{"formula": "Cr5C4N", "sg": "No. 38", "case": "spin-orbit: if heavy", "xc": "r2SCAN meta-GGA", "r2SCAN resistivity of a square wire of width 8 nm at 300 K, including any spin-orbit correction [micro-ohm cm]": 13.4}
{"formula": "KYMg4Se4S2", "sg": "No. 164", "xc": "r2SCAN meta-GGA", "crystal density [g/cm³]": 3.22, "ΔE vs. competing phases [meV/atom]": 35, "cohesion energy [eV/atom]": 4.02}
{"formula": "Ti4SiN3", "sg": "No. 194", "xc": "r2SCAN meta-GGA", "shear modulus G [GPa]": 151, "Young's modulus of elasticity [GPa]": 371}
{"formula": "β-PtI2", "sg": "No. 14", "xc": "r2SCAN meta-GGA", "bulk modulus B_0 [GPa]": 11}